Computed values

tetragonal HfZrON$_2$ (I4mm, tetragonal); r²SCAN; m$_n$* parallel to the (001) plane 0.26 m_e
monoclinic Tl$_3$Y$_2$CrS$_6$ (C2/m, monoclinic); r²SCAN; effective electron mass in the c direction 2.0 m_e; effective electron mass in the b direction 2.2 m_e; m$_e$* (⊥ bc) 2.8 m_e
monoclinic RbBa$_2$VF$_8$ (P2/m, monoclinic); r2SCAN+U; m$_e$* (2° from [100]) 5.0 m_e
monoclinic CsMnMo$_2$O$_8$ (C2/m, monoclinic); r2SCAN+U; effective electron mass in the b direction 19 m_e; electron effective mass m$_e$* along the a direction 38 m_e